First-principles data

Compound	Case	Functional	Remark	Thermochemical onset at 0 K [eV]
the gas-phase ion-pair formation e⁻ + IrCl2Br2 → IrClBr2⁺ + Cl⁻ + e⁻	-	CCSD(T)//ωB97X-D3(BJ)	not checked against measurements; a ground state's spin is unsure	7.95
gas-phase electron-impact dissociative ionization MoO₂Cl₂(OH₂) + e⁻ → H₂O⁺ + MoO₂Cl₂ + 2e⁻	-	ωB97M-V//ωB97X-D3(BJ)	not checked against measurements	12.83
dissociative attachment of a free electron to CHBr (gas phase, products CH⁻ and Br)	-	CCSD(T)//ωB97X-D3(BJ)	not checked against measurements; a ground state's spin is unsure; spin-contaminated	2.07
the gas-phase ion-pair formation e⁻ + BH2(NEtMe) → BH(NEtMe)⁺ + H⁻ + e⁻	-	CCSD(T)//ωB97X-D3(BJ)	not checked against measurements	10.02
gas-phase ion-pair formation e⁻ + Si(OH)3(OEt) → Si(OH)3⁻ + OEt⁺ (rearranged) + e⁻	-	PBE0-D3(BJ)//ωB97X-D3(BJ)	not checked against measurements	10.19
the gas-phase ion-pair formation e⁻ + CCl → C⁺ + Cl⁻ + e⁻	-	ωB97M-V//ωB97X-D3(BJ)	not checked against measurements	11.90
gas-phase dissociative electron attachment e⁻ + SeMeBr → SeMe + Br⁻	-	PBE0-D3(BJ)//ωB97X-D3(BJ)	not checked against measurements	-1.03
gas-phase dissociative ionization e⁻ + toluene → Ph⁺ + CH3 + 2 e⁻	-	CCSD(T)//ωB97X-D3(BJ)	-	12.62
gas-phase ion-pair formation e⁻ + Co(allyl)(CO)2 → Co(CO)2⁺ + allyl⁻ + e⁻	-	B2GP-PLYP-D3(BJ)//ωB97X-D3(BJ)	not checked against measurements	10.18
the gas-phase dissociative ionization e⁻ + TiCl3(O2CH) → TiCl2(O2CH)⁺ + Cl + 2 e⁻	-	r²SCAN-D4//ωB97X-D3(BJ)	not checked against measurements	11.57
dissociative attachment of a free electron to SiF₂I (gas phase, products SiFI⁻ and F)	-	PBE0-D3(BJ)//ωB97X-D3(BJ)	not checked against measurements	3.38
gas-phase dissociative ionization e⁻ + AlCl3(thf) → AlCl2(thf)⁺ + Cl + 2 e⁻	thf: tetrahydrofuran	ωB97M-V//ωB97X-D3(BJ)	not checked against measurements	10.99